compound  case  method  remark  number of Bader electrons that the electrode gains from the defect  Bader charge of the F atom [e]
F on O's site in a stack of orthorhombic Hf0.5Zr0.5O2 between W(001) electrodes with 6.0 more O per nm²  1.9 Å from the electrode's outer plane at interface 2, at a site bonded to 1 Hf + 2 W, 7.5×10¹³ per cm²  GGA-PBEsol  one site in one model  0.46  -0.79